HSE gives Si on Hf's site next to W on Hf's site in HfZrO4 (Pc) (polar orthorhombic phase, Hf and Zr in alternate (001) planes, charge -1, spin 3/2, about C1 symmetry, nucleus: Si with 4 O at 1.65 to 1.68 Å, part of the defect, 3.91 Å from the atom with the most spin) (remark: the isotropic part lacks core polarization) an isotropic ²⁹Si hyperfine coupling a of -0.41 MHz and an axial ²⁹Si hyperfine coupling b (A∥ = a + 2b) of -0.23 MHz. PBE0-D3(BJ)/SMD//B3LYP-D4 predicts that the cleavage of the Si–N bond by aqueous F⁻ in the SiF3-N(CH3)2 cluster model of SiCN (with 3 extra explicit water molecules and 1 M etchant, via an associative route) (remark: this method missed its lab check; in ωB97M-V/SMD it lies below a neighboring minimum, so is no barrier from that side) has a Gibbs energy of the first transition state relative to the separated reactants (Si-F forms, 25 °C) of 42.1 kJ/mol, a Gibbs energy of the second transition state relative to the separated reactants (Si-O forms, 25 °C) of 20.5 kJ/mol and a Gibbs energy of the third transition state relative to the separated reactants (3 H transfers, 25 °C) of 17.2 kJ/mol. a mean-field microkinetic model on r2SCAN+rVV10//rev-vdW-DF2 (worse than guessing on published processes) predicts that Ni(tmeda)Cl2/HCOOH thermal ALD of Ni on Ni(111) (doses: 10 Pa for 2 s then 100 Pa for 10 s, with 5 s purges, tmeda: tetramethylethylenediamine) (remark: this model missed its lab check; the model has no sink for the precursor's carbon, so any that stays limits growth; the precursor may be bound too weakly, as this method favours another spin; self-limited growth) has a net Ni growth per cycle (400 °C) of 2.3 atoms/nm². r2SCAN+rVV10 predicts that a C atom (bonded to 3 H and C; 2.0 Å above the adsorbate-free surface's top heavy atom; one of 2 alike) of intact adsorbed AlEt3 on bare β-Si3N4(0001) (coverage 0.67 per nm²) (remark: the surface is metastable, as it has a lower form; at best metastable, as a reacted form is lower) has a shortest bond length C-H of 1.09 Å, a longest bond length C-H of 1.13 Å and a bond length C-C of 1.53 Å. HSE06 on r2SCAN geometries predicts that a Ga atom (bonded to 4 O at 1.83 to 1.87 Å) in amorphous In-Ga-Zn oxide (In:Ga:Zn = 2:1:2) (defect-free, quenched sample 7) (remark: such values missed their lab check; a learned potential made the glass) has a quadrupole coupling C_Q of ⁷¹Ga of -10.6 MHz. r2SCAN ΔSCF on r2SCAN+rVV10 geometries gives a Zr atom (bonded to 4 Cl, and to 2 As and Ga of the surface) of intact adsorbed ZrCl4 on clean (110) surface of GaAs (0.74 nm⁻² coverage) (remark: not checked against measurements; less sure for a transition metal in a compound) an initial-state part of the Zr 3d5/2 shift (relative to Zr bonded to 4 Cl in gaseous ZrCl4) of -0.02 eV. rev-vdW-DF2 predicts that the reaction SiH3Cl* → SiH2Cl* + H* on Si-terminated TaSi2(10-12) precovered with 9.2 Cl per nm² (1.53 nm² cell) (remark: this method missed its lab check on clean surfaces' barriers; the surface itself rearranges; the layer rearranges into a lower form than its reference; the layer has a lower arrangement that the search missed; the barrier may be too high, as the path starts above the reactants' lowest state; counts from the reactant's rearranged layer; the top may be too high, as its layer is in a higher form than the reactant's; may include a further rebuilding of the surface; the layer is metastable) has an activation barrier from the adsorbed reactant of 1.58 eV. transition-state theory with Eckart tunneling on PW6B95-D3(BJ)//ωB97X-D3(BJ) predicts that the gas-phase protolysis NbH3Cp2 + N2H4 → NbH3(NH2NH)Cp + CpH (remark: the same calculation in ωB97M-V missed its lab check on rates) has a log10 of the rate constant in cm³ molecule⁻¹ s⁻¹ (100 °C, high-pressure limit) of -33.4, a log10 of the rate constant in cm³ molecule⁻¹ s⁻¹ (200 °C, high-pressure limit) of -29.4, a log10 of the rate constant in cm³ molecule⁻¹ s⁻¹ (300 °C, high-pressure limit) of -26.7 and a log10 of the rate constant in cm³ molecule⁻¹ s⁻¹ (400 °C, high-pressure limit) of -24.8.